Calculated properties

With rev-vdW-DF2, we obtain for solid W(dmamp)2(NtBu)2 (molecular crystal, SG P-1, 2 f.u./primitive cell) a mean W-N bond length of 1.993 Å, a mean W-O bond length of 1.959 Å, a shortest intermolecular H-H contact of 2.04 Å, a shortest intermolecular C-C contact of 3.39 Å and a shortest intermolecular C-H contact of 2.87 Å.

With B2GP-PLYP-D3(BJ)//ωB97X-D3(BJ), we obtain for the gas-phase ion-pair formation e⁻ + (CF3CO)2O → CF3CO2⁻ + CF3CO⁺ + e⁻ (parent molecule: trifluoroacetic anhydride) (remark: not checked against measurements) a thermochemical threshold energy at 0 K of 7.98 eV.

Calculations on acetylacetone (enol) adsorbed on hydroxylated monoclinic HfO2(-111), with 2.3 terminal OH and 2.3 bridging OH per nm² (coverage 0.76 per nm², reacted: split into C5H7O2 (on Hf) and H (on O), 1 O-H bond opened) with r²SCAN+rVV10 (remark: not checked against measurements; other products may be lower) yield a reactive adsorption energy from the gas (negative if exothermic) of -2.06 eV.

Calculations on a-In-Sn-O (In:Sn = 9:1) containing an H_i defect (structure 5, 153 atoms per cell) with DD-PBE0 + transition-state theory with r²SCAN prefactors (remark: a learned potential made the glass; the activation energy is too high, to judge by measurements) yield an activation energy of the defect's diffusivity (charge +1, 100 to 400 °C) of 1.04 eV and a log10 of the diffusivity's Arrhenius prefactor in cm²/s (charge +1, 100 to 400 °C) of -2.6.